DFT results

NiTi2As2O10 [P21/c]
functional: PBE+U
formation energy from the elements: -2.36 eV per atom

rock-salt VC [Fm-3m]
functional: PBE
formation energy from the elements: -0.46 eV per atom
experimental value: formation enthalpy = -102.6 kJ/mol (NaCl type)

Hf2Nb [P-3m1, trigonal], external pressure of 4 GPa
functional: PBEsol
theoretical E_gap: 0.00 eV

PbMgS2 [R3m, rhombohedral], external pressure of 4 GPa
functional: TPSS
theoretical E_gap: 1.01 eV

CuPt-type GaAs0.5Sb0.5
functional: revPBE+D3(BJ)
theoretical E_gap: 0.00 eV
experimental value: GaAs0.5Sb0.5 (alloy, F-43m): band gap = 0.81 eV

ordered Ge0.75Sn0.25 [P-6m2, hexagonal]
functional: PET-OMat-S (machine-learned potential)
softest optical mode frequency at q = 0 (negative if unstable): 33.09 cm⁻¹

Mg6As3Bi [R-3m, rhombohedral], biaxially strained by -1.5% in the (0001) plane
functional: PET-OMat-S (machine-learned potential)
strain-induced change in total energy: 2.314 meV/atom
mean in-plane stress σ_∥ (positive = tensile): -1.022 GPa

LaAlTa2S8 [Cm, monoclinic], biaxially strained by -2% in the (001) plane
functional: PBE
unit-cell parameter a: 17.96 Å
b: 4.687 Å
c-axis lattice parameter: 6.794 Å
density: 4.592 g/cm³
avg. NN distance r_NN: 2.334 Å
shortest La–X distance (X in the first shell): 2.844 Å

PdCuAl2 [P-3m1]
functional: AM05
formation energy from the elements: -0.28 eV per atom

Mg3Cd2Zn3Te8 [Cmm2]
functional: r²SCAN
conduction-band effective mass: 0.15 m_e

Ni2PtPd [C2/m, monoclinic], biaxially strained by -1% in the (001) plane
functional: SevenNet-0 (machine-learned potential)
strain-induced change in total energy: 1.864 meV/atom
mean in-plane stress σ_∥ (positive = tensile): -2.262 GPa

In2Cu [I4/mcm], at 20 GPa
functional: LDA
N(E) within ~0.2 eV of E_F: 0.311 states/eV per atom